Calculated properties

Q: What does DFT (PBEsol) give for GaIn2Zr(100) surface (space group #139) (6.1 Å film)?
A: The surface energy per unit area is 1.39 J m⁻².

Task: estimate the DFT-LDA result for an arsenic dopant on an oxygen site (As_O) (3-fold site) in Ca4Al6O13 (tetracalcium trialuminate) (space group #217) (1 in 26).
Answer: total spin moment per cell 1 μ_B and largest atomic spin magnetic moment 0.784 μ_B